r2SCAN+rVV10 gives Sn$_2$Cs$_3$Cl$_7$ (space group I4/mmm) an enthalpy of formation of -1.80 eV atom⁻¹. r2SCAN+D4 gives Nb$_9$HfC$_2$P$_7$SBr (space group R3m) a density of 6.85 g/cc and a D(E$_F$) of 0.279 per eV per atom.